First-principles data

1. ordered Ba₀.₅Sr₀.₅Se₂Te (P2₁), 2 + 2 superlattice: hybrid DFT (HSE06) mean distance from Ba to its 14 nearest neighbours 3.639 Å, mean distance from Sr to its 14 nearest neighbours 3.586 Å